Simulation summary

Formula, System, Method, Remark, Result
"SiH3Cl* → SiH2Cl* + H*, Ni/Si-terminated NiSi(111), 1.9 Me-amd nm⁻² precoverage", "1.54 nm² cell, Me-amd: N,N'-dimethylacetamidinate", r2SCAN+rVV10//rev-vdW-DF2, "the same calculation in rev-vdW-DF2 missed its lab check on clean surfaces' barriers; an adsorbed state may be short-lived; the layer rearranges into a higher form than its reference, and a lower one may exist; the search may have missed a lower arrangement of the layer; the barrier may be too low, as DFT didn't follow the whole path; getting through the layer probably has a higher barrier", activation energy from the adsorbed reactant 0.06 eV
reaction Ir(EtCp)(chd)* → Ir(chd)* + (EtCp)* on Ir(211) precovered with 5.5 H per nm², "1.82 nm² cell, chd: 1,3-cyclohexadiene", r2SCAN+rVV10//rev-vdW-DF2, "the same calculation in rev-vdW-DF2 missed its lab check on clean surfaces' barriers; an adsorbate's ring lies on the surface, and has nearly left its metal", activation energy from the adsorbed reactant 0.18 eV
splitting of surface-bound HI into hydrogen and iodine adatoms on the (111) face of rhodium already carrying 9.9 CO per square nanometer, 1.01 nm² surface supercell, RPBE//rev-vdW-DF2, "the layer rearranges into a higher form than its reference, and a lower one may exist; the reactant is unbound in this method, so this means little", activation energy from the adsorbed reactant 0.44 eV
decomposition of HfNF* to HfN* and F* on the Hf/N-terminated (100) surface of HfN, -, r2SCAN+rVV10//rev-vdW-DF2, the same calculation in rev-vdW-DF2 missed its lab check, activation energy from the adsorbed reactant 1.20 eV
reaction Ru(Me-amd)2(CO)2* → Ru(Me-amd)(CO)2* + Me-amd* on Ru(0001), "Me-amd: N,N'-dimethylacetamidinate", optB88-vdW//rev-vdW-DF2, the same calculation in rev-vdW-DF2 missed its lab check; DFT didn't follow the whole path, "activation energy from the adsorbed reactant 0.22 eV; Ea,app (from the gas-phase reactant) -4.39 eV"
the reaction OH* → H* + O* on Al-terminated D023-ZrAl3(110), -, RPBE//rev-vdW-DF2, -, activation energy from the adsorbed reactant 1.10 eV
ScI3* dissociation to ScI2* and I* on the Al/Sc-terminated Al3Sc(111) surface at a preadsorbed H coverage of 10.3 nm⁻², 1.16 nm² surface supercell, RPBE//rev-vdW-DF2, "the barrier may be too high, as the path starts above the reactants' lowest state; the saddle has no imaginary mode on a rigid slab", "activation energy from the adsorbed reactant 0.95 eV; Ea,app (from the gas-phase reactant) -0.47 eV; difference in gas-referenced transition-state energy between the covered and clean surfaces (covered − clean) 1.08 eV"
elementary step Al(C2H5)2* + * → Al(C2H5)* + C2H5* on Al-terminated Ni2Al3(10-11), -, optB88-vdW//rev-vdW-DF2, the same calculation in rev-vdW-DF2 missed its lab check; the saddle has no imaginary mode on a rigid slab, activation energy from the adsorbed reactant 0.00 eV
the reaction Ru(CH3C(CH2)CH3)Cl(CO)3* → RuCl(CO)3* + CH3C(CH2)CH3* on Al/Ru-terminated RuAl(110), -, rev-vdW-DF2, "this method missed its lab check; a ligand is bound by another atom than usual; the barrier may be far too high, as the path may not begin at the reactant's lowest pose", activation energy from the adsorbed reactant 1.34 eV
Si2H6* → 2 SiH3* over Si-terminated tetragonal MoSi2(112) bearing 19.4 Mo atoms/nm², 1.24 nm² surface supercell, RPBE//rev-vdW-DF2, "the surface itself rearranges; the layer rearranges into a lower form than its reference; an adsorbed state may be short-lived; it may split as it lands; the path may rise further; only an estimate, as no saddle converged; further bonds break past the saddle", activation energy from the adsorbed reactant 0.40 eV
the reaction SiI3OCH(CH3)2* → SiI2OCH(CH3)2* + I* on Si/Ti-terminated Ti5Si3(0001), -, r2SCAN+rVV10//rev-vdW-DF2, "the same calculation in rev-vdW-DF2 missed its lab check; run without spin, with rev-vdW-DF2's change with spin added; the program warned about an electronic state; an adsorbate has partly split; it probably has a faster way to split", activation energy from the adsorbed reactant 0.11 eV
decomposition of surface-bound HCOOH to surface-bound CHOH and O on Mo(110) with 1.7 coadsorbed C6H6 per nm², 1.75 nm² surface supercell, r2SCAN+rVV10//rev-vdW-DF2, "the same calculation in rev-vdW-DF2 missed its lab check on clean surfaces' barriers; the barrier may be too high, as the path starts above the reactants' lowest state", activation energy from the adsorbed reactant 0.47 eV; reverse barrier referenced to the products adsorbed separately 1.61 eV